Task: estimate the r2SCAN molecular dynamics result for the recoil ejection of Al(NH2) from the surface of AlN(0001) with 0.75 ML NH2 and 0.25 ML NH3 on top Al sites (Al(NH2) given 13.92 eV along the outward surface normal as one unit, bound by 3 Al-N bonds, Al 2.42 Å beneath the top atom, 1.00 nm² cell, T = 0 K, one MD run, leaving fragment counted as the kicked atoms and any ligands that stayed on them, without those that detached) (remark: may be off, as the trajectory didn't conserve energy well).
Answer: restoring force acting on the outgoing fragment, t = 104.88 fs 0.25 eV/Å, restoring force acting on the outgoing fragment, t = 158.88 fs -1.61 eV/Å, restoring force acting on the outgoing fragment, t = 205.38 fs -1.65 eV/Å, restoring force acting on the outgoing fragment, t = 238.38 fs 1.49 eV/Å, restoring force acting on the outgoing fragment, t = 278.69 fs 1.43 eV/Å and restoring force acting on the outgoing fragment, t = 327.78 fs 1.39 eV/Å